crystal  symmetry  case  theory  remark  formation energy E$_{f}$ [eV]
Ca$_{2}$Pd$_{3}$Bi  R-3m, #166  neutral hydrogen interstitial, 24-atom host supercell, chemical potentials taken from the elemental phases  PET-OMat-S (machine-learned potential)  -  -0.11
Ga$_{2}$BN$_{3}$  Imm2, #44  neutral gallium-on-nitrogen antisite (next to 1 B), 30-atom host supercell, chemical potentials taken from the elemental phases  r²SCAN+D3(BJ)  doubtful: it includes the strain energy of another functional's geometry  7.23
Tl$_{2}$WCl$_{4}$Br$_{2}$  C2/m, #12  neutral vacant thallium site, 36-atom host supercell, chemical potentials taken from the elemental phases  r2SCAN  -  0.87
HgSb$_{2}$  P-3m1, #164  neutral oxygen interstitial, supercell of 27 atoms, under antimony-rich conditions  HSE06  doubtful: it includes the strain energy of another functional's geometry  -0.68
V$_{2}$Pt$_{9}$Ag  P4/mmm, #123  neutral vacant platinum site (site 2 of 4), 24-atom host supercell, chemical potentials taken from the elemental phases  r2SCAN  -  1.68
BaSrZn$_{2}$  P4/mmm, #123  neutral oxygen interstitial, 32-atom host supercell, chemical potentials taken from the elemental phases  r2SCAN  -  -4.32
NbVW$_{2}$  F-43m, #216  neutral vacant vanadium site, 32-atom host supercell, chemical potentials taken from the elemental phases  PBEsol  -  3.37
Ni$_{3}$Zn$_{4}$  P6$_{3}$/m, #176  neutral carbon interstitial, supercell of 28 atoms, under nickel-rich conditions  HSE06  doubtful: it includes the strain energy of another functional's geometry  2.21
Cs$_{2}$TeCl$_{4}$Br$_{2}$  I4/mmm, #139  neutral vacant chlorine site, 36-atom host supercell, chemical potentials taken from the elemental phases  r2SCAN  -  1.99
Au$_{2}$In$_{3}$Sn  P-4m2, #115  neutral indium-on-gold antisite, 24-atom host supercell, chemical potentials taken from the elemental phases  r²SCAN+rVV10  doubtful: it includes the strain energy of another functional's geometry  1.00
rhombohedral Ag2 Cl6 Rh1  #148  neutral oxygen in an interstitial position, pure-element reservoirs, 36-atom supercell  HSE06+D3(BJ)  doubtful: it includes the strain energy of another functional's geometry  3.14
ZrTi$_{2}$N$_{3}$  P-3m1, #164  neutral hydrogen interstitial, 48-atom host supercell, chemical potentials taken from the elemental phases  HSE06  doubtful: it includes the strain energy of another functional's geometry  1.79